Calculated properties

| formula | symmetry | system | theory | remark | result |
|---|---|---|---|---|---|
| Ca5Au3 | I4/mcm | relaxed using the r2SCAN functional | DFT-r2SCAN | - | mean Fermi velocity 4.35 ×10⁵ m/s |
| Si | - | As_i defect, charge 0, spin 1/2, about Cs symmetry, nucleus: Si with 4 Si at 2.36 to 2.39 Å, 3.04 Å from the atom with the most spin, mean of 2 alike | PBEsol on HSE06 geometries | - | net spin on the atom (in its Voronoi cell) 0.021 electrons |
| the gas-phase dissociation CHClBr2 → CHClBr + Br | - | - | r2SCAN-D4//ωB97X-D3(BJ) | not checked against measurements | bond dissociation energy at 0 K 2.38 eV |
| product complex of the gas-phase ligand exchange Co(CH2CHCH2)(CO)3 + SiH3N(CH3)2 → Co(N(CH3)2)(CO)3 + SiH3CH2CHCH2 | - | S = 0 | ωB97X-D3(BJ) | - | Co-C distance (bond that the reaction breaks) 2.11 Å; Co-C Mayer bond order (bond that the reaction breaks) 1.13; Si-N distance (bond that the reaction breaks) 2.57 Å; Si-N Mayer bond order (bond that the reaction breaks) 0.15; Co-N distance (bond that the reaction forms) 1.98 Å; Co-N Mayer bond order (bond that the reaction forms) 0.69 |
| amorphous SiO2 with 4.1 OH per nm² | - | C atom (in C7H9O2Si; bonded to 2 C and Si) of the adsorbed product of the step O-SiPh(OMe)2* + H2O → O-SiPh(OH)(OMe)* + MeOH (earlier: SiPh(OMe)3 binds at O-H and loses OMe as MeOH), coverage 0.69 per nm² | PBEsol ΔSCF on r2SCAN+rVV10 geometries | not checked against measurements; one small patch, and a learned potential made the glass; the surface is metastable, as it has a lower form; the product may have lower forms | core-level C 1s binding-energy shift (relative to C bonded to 2 C and Si in gaseous SiPh(OMe)3) -0.07 eV |
| the intermediate in the aqueous cleavage of the Si-N bond of SiH-NH at a corner of the cage Si4(NH)6, whose other corners bear H (a cluster model of silicon nitride) by HF | - | 3 further explicit waters, etchant at 1 mol/L, associative path; at this point: adduct | ωB97M-V/SMD//B3LYP-D4 | - | Si-N Wiberg bond order (bond to the leaving group) 0.30; intrinsic atomic orbital charge on the central Si 1.54 e; intrinsic atomic orbital charge on the leaving N -0.97 e; Si-F Wiberg bond order (new bond) 0.49 |
| B2 ScPt | Pm-3m | - | RPBE + Boltzmann transport with electron-phonon scattering | the same calculation in r2SCAN missed its lab check on Hall coefficients for a constant mean free path; the lattice has imaginary phonons at 295 K in one or more functionals; may not be converged; the phonons aren't converged | ordinary weak-field Hall coefficient at 295 K (negative if electron-like) 0.026 ×10⁻¹⁰ m³/C |
| freestanding monolayer 2H-MoTe2 with O2 at the Te site | - | - | r2SCAN+rVV10 | such values missed their lab check | transition level above valence band (-1/-2) 1.81 eV; transition level below conduction band (-1/-2) -0.64 eV; transition level relative to the vacuum level (-1/-2) -3.27 eV |
| rutile cell of 16 TiO2 formula units with 2 Ti replaced with Al and 1 O atom removed | - | coherent epitaxial (101) film on MoO2, most stable of the arrangements tested, P1 structure | DD-PBE0 on r2SCAN+rVV10 geometries | not checked against measurements; the rutile cell can't hold a distortion that may lower it; for one orientation of the dopants | calculated band gap 3.64 eV |
| gas-phase ion-pair formation e⁻ + cod → C8H11⁺ (SMILES [CH]1/C=C\CC/C=C\C1) + H⁻ + e⁻ | - | parent molecule: 1,5-cyclooctadiene | PBE0-D3(BJ)//ωB97X-D3(BJ) | not checked against measurements | thermochemical threshold energy at 0 K 9.60 eV |
| gaseous SiMe(NCO) | - | name: (isocyanato)(methyl)silicon | ωB97X-D3(BJ) | - | Hirshfeld charge on the Si atom 0.31 e; Hirshfeld charge on the methyl ligand -0.09 e; Hirshfeld charge on the isocyanato ligand -0.21 e |
| low-density amorphous structure of InGaZnO4 at 4.75 grams per cubic centimetre | - | O atom (bonded to 2 In, 1 Ga and 1 Zn at 1.85 to 2.48 Å), sample 6, generated by quenching, no defect introduced | LAK on r2SCAN geometries | such values missed their lab check; a learned potential made the glass | quadrupole coupling C_Q of ¹⁷O 2.77 MHz |
| amorphous Al2O3 with 7.2 OH per 100 Å² of surface | - | reaction PhPO3H2 → PC6H6O3* + H* (PhPO3H2 = phenylphosphonic acid), supercell area 1.11 nm², p_gas = 10 Pa | transition-state theory on HSE06-D3(BJ)//r2SCAN+rVV10 | r2SCAN+rVV10 missed its lab check on sticking probabilities; includes a surface proton's move; no saddle was found; one patch of a glass that a learned potential made; the slab has a lower form | log10 of the forward rate per site in s⁻¹, ignoring the reverse reaction (250 °C) 4.3 |
| gas-phase dissociative electron attachment e⁻ + TaMe2 → TaMe + CH3⁻ | - | - | ωB97M-V//ωB97X-D3(BJ) | not checked against measurements | thermochemical threshold energy at 0 K 3.00 eV |
| gas-phase reaction SiHCl3 + HF → SiFCl3 + H2 | - | - | transition-state theory on CCSD(T)//PBE0-D3(BJ) | not checked against measurements; the barrier from the reactants' complex may be much higher | log10 of the rate per molecule in s⁻¹ under 100 Pa of the co-reactant (200 °C) -13.8; log10 of the rate per molecule in s⁻¹ under 100 Pa of the co-reactant (300 °C) -10.8; log10 of the rate per molecule in s⁻¹ under 100 Pa of the co-reactant (400 °C) -8.7 |
| MoSi2 | I4/mmm | free-standing 0.68 nm thick (110) film, 3 atomic layers, with 5.6 F atoms/nm² adsorbed in an ordered layer on the top face | DFT-r2SCAN | - | density of states at the Fermi level (per atom of the conductor) 0.473 states/(eV atom) |
| polar orthorhombic (Pca21) Hf0.5Zr0.5O2 with Ce on 6.25% of the cation sites | - | (111) film at -2% biaxial strain, one quasi-random Hf15Zr15Ce2O64 cell | r2SCAN+rVV10 | not checked against measurements | lattice constant a 5.217 Å; lattice constant b 5.038 Å; lattice constant c 5.066 Å |
| bare Mo(110) | - | reaction MoOCl4 → MoOCl3* + Cl* at a full inhibitor layer of aniline (bound by aniline → C6H6N* + ½ H2; 2.6 per nm²), 1.54 nm² cell | rev-vdW-DF2//r2SCAN+rVV10 | not checked against measurements; the inhibitors move aside, over an unknown barrier | reaction energy (from the separated reactants to the adsorbed products) -1.36 eV |
| amorphous Ta2O5 with 4.7 OH per 100 Å² of surface | - | reaction [C2H5O]* + Hf(NMe2)4 → NMe2* + [C2H5O]Hf(NMe2)3 (Hf(NMe2)4 = tetrakis(dimethylamido)hafnium) at a full inhibitor layer of ethanol (bound by EtOH + OH* → C2H5O* + H2O; 4.7 per nm²), supercell area 1.27 nm², p_gas = 10 Pa | transition-state theory on optB88-vdW//r2SCAN+rVV10 | not checked against measurements; from a constrained structure, not a true saddle; in the adsorbed product the ligand only bridges to the surface; one patch of a glass that a learned potential made; the products lie above the transition state; the slab has a lower form; with estimated vibrations | log10 of the net rate per site in s⁻¹, ignoring competing reactions (150 °C) -2.8; log10 of the net rate per site in s⁻¹, ignoring competing reactions (250 °C) -3.6; log10 of the net rate per site in s⁻¹, ignoring competing reactions (350 °C) -4.1 |
| reaction Co(iPr-amd)2(g) + AlH3(N(CH3)3)(g) → CoAl(s) + 2 CH3CN(g) + 6 C2H4(g) + 3 HCN(g) + 13/2 H2(g) | - | iPr-amd: N,N'-diisopropylacetamidinate | ωB97M(2) with measured sublimation enthalpies and rev-vdW-DF2's formation energy of the solid | the same calculation in ωB97M-V missed its lab check | reaction enthalpy at 298 K 10.03 eV |
| 4H-SiC | P63mc | vanadium-for-Si substitution, at a cubic (k) Si lattice site, total spin moment 0 μB in the +1 charge state and 1 μB in the 0 charge state | r2SCAN + one-dimensional multiphonon theory with HSE06 coupling | other routes probably dominate; such values missed their lab check badly, and real capture can be far faster | direct multiphonon capture cross-section at 300 K (electron capture at charge +1) 9.1e-21 cm² |
| Cu(111) (clean surface) | - | O atom (in O2; bonded to O, and to 2 Cu of the surface) of reacted O3 (split into O2 (on Cu) and O (on Cu)), adsorbate coverage of 1.14 per nm² | r2SCAN+rVV10 | other products may be lower | bond length O-O 1.45 Å; shortest bond length O-Cu (to the surface) 1.95 Å; longest bond length O-Cu (to the surface) 1.96 Å; height above the adsorbate-free surface's top heavy atom 1.5 Å |
| reaction Nb(cyclo[CCHCHCHCH])(Cp)* → Nb(Cp)* + cyclo[CCHCHCHCH]* on Si-terminated NbSi2(10-12) | - | - | rev-vdW-DF2 | this method missed its lab check; the barrier may be far too high, as the path may not begin at the reactant's lowest pose | activation barrier from the adsorbed reactant 0.73 eV |
| clean GaN(10-10) surface | - | etch step PF3(g) → F (on 1 Ga) + PF2 (on 1 Ga and 1 N) (PF3 breaking its P-F bond), 0.99 nm² slab model | HSE06-D3(BJ)//r2SCAN+rVV10 | the saddle covers only a later part of the step | calculated gap of the thin slab with its surface states (at the transition state) 2.55 eV |
| TiSi2 | Cmcm | P_Si defect, 4c silicon site, first neighbor another silicon atom 2.38 Å away | RPBE | not checked against measurements | formation energy relative to that of P's most stable site (extreme Ti-rich limit, where a native defect costs no energy) 0.00 eV; formation energy relative to that of P's most stable site (extreme Si-rich limit, where a native defect costs no energy) 0.00 eV; formation energy relative to that of P's most stable site (chemical potentials midway between their two extremes) 0.00 eV |
| gas-phase reaction InMe2F → InMeF + Me | - | - | a collision-limit estimate on r2SCAN-D4//PBE0-D3(BJ) | not checked against measurements | log10 of an upper bound on the high-pressure rate constant in s⁻¹ (200 °C) -7.7; log10 of an upper bound on the high-pressure rate constant in s⁻¹ (300 °C) -3.2; log10 of an upper bound on the high-pressure rate constant in s⁻¹ (400 °C) 0.0 |
| AlN(10-10) with coadsorbed OH (one on each surface Al) and H (one on each surface N) | - | etch step *Al + *OH + HCl(g) → *Al-Cl + H2O(g) (HCl turning OH into H2O), 0.93 nm² slab model | HSE06-D3(BJ)//r2SCAN+rVV10 | not checked against measurements; a higher saddle may lie on the way; the saddle covers only a later part of the step; the saddle covers only part of the step; the surface is metastable, as it has a lower form | reverse barrier (from the adsorbed products) 0.61 eV |
| bare (-111) surface of monoclinic ZrO2 | - | Cl atom (in ClMoO2; bonded to Mo) of the adsorbed product of the step MoO2Cl2 → MoO2Cl* + Cl*, adsorbate coverage of 0.75 per nm² | r2SCAN ΔSCF on r2SCAN+rVV10 geometries | its lab check passed, but had no case like this; the product may have lower forms | core-level Cl 2p3/2 binding energy (from the vacuum level of the adsorbate-free surface, calibrated to one measured line) 204.67 eV |
| aqueous [WO3(OH)]⁻ ion | - | tetrahedral, S = 0 | ωB97M-V/SMD//B3LYP-D4 with no outer waters | - | HOMO energy -10.281 eV; LUMO energy (may be a diffuse state) 0.870 eV; continuum solvation energy -296.2 kJ/mol; dipole moment (about the center of mass) 5.67 D |
| gaseous GeH3(iBu) | - | name: isobutylgermane | binary-encounter-Bethe (BEB) theory on Hartree-Fock orbitals with an ωB97M-V threshold | not checked against measurements | total electron-impact ionization cross section at 12 eV 0.234 Å²; total electron-impact ionization cross section at 15 eV 1.70 Å²; total electron-impact ionization cross section at 20 eV 5.19 Å²; total electron-impact ionization cross section at 30 eV 10.3 Å²; total electron-impact ionization cross section at 50 eV 14.4 Å²; total electron-impact ionization cross section at 70 eV 15.1 Å² |
| the reaction Al(C2H5)Cl2* → AlCl2* + C2H5* on Al/Ni-terminated NiAl(110) | - | - | optB88-vdW//rev-vdW-DF2 | this method puts whole depositions too far uphill | reaction energy (each species adsorbed separately) 0.51 eV |
| the gas-phase ion-pair formation e⁻ + MoOI2 → MoI2⁺ + O⁻ + e⁻ | - | - | ωB97M-V//ωB97X-D3(BJ) | not checked against measurements | thermochemical threshold energy at 0 K 13.28 eV |